First-principles data

1. clean Cu2O(111) surface, O atom (bonded to C, and to Cu of the surface; accepting an H bond from O) of intact adsorbed acetylacetone (enol), coverage 0.81 per nm²: PBEsol ΔSCF on r2SCAN+rVV10 geometries (remark: not checked against measurements; another termination may be more stable; the surface is metastable, as it has a lower form; includes a rearrangement of the slab; less sure, as electrons probably drifted into a level that the hole pulls down) O 1s core-electron binding energy (CEBE) shift referenced to O attached to C in an isolated Hacac molecule 0.25 eV
2. amorphous Ga-Zn oxide (Ga:Zn = 1:2), O atom (neighbours Ga at 1.83 Å (which has 5 O), Zn at 1.92 Å (4 O), Zn at 1.93 Å (3 O); 2.93 Å from the defect) at an O vacancy (charge 0; the missing O was bonded to 1 Ga and 3 Zn; nearest metals Zn at 1.4 Å, Zn at 1.8 Å, Zn at 1.8 Å, Ga at 3.2 Å and Zn at 3.2 Å): HSE06 ΔSCF on r2SCAN geometries (remark: not checked against measurements; a learned potential made the glass; includes a lasting rearrangement of the glass) O 1s BE shift vs. mean O BE of the defect-free film 0.00 eV